## Fe substituting for Mo adjacent to V_S in free-standing monolayer 2H-MoS2
r²SCAN+rVV10 results
q at EF = E_VBM + Eg/2: 0.00 e